DFT-r2SCAN gives the Mössbauer hyperfine parameters of 121Sb in Sr4NiSb3O12 (space group Im-3m, #229) an antimony nuclear quadrupole coupling e²Qq of 7.80 mm/s, a V_zz at the Sb nucleus of -17.8 ×10²¹ V/m² and a quadrupole asymmetry parameter for antimony of 0.00.
DFT-r2SCAN predicts that the 121Sb Mössbauer spectrum of Ba4MnSb3O12 (space group Im-3m) has an antimony nuclear quadrupole coupling e²Qq of 8.06 mm/s, a V_zz at the Sb nucleus of -18.4 ×10²¹ V/m² and a quadrupole asymmetry parameter for antimony of 0.00.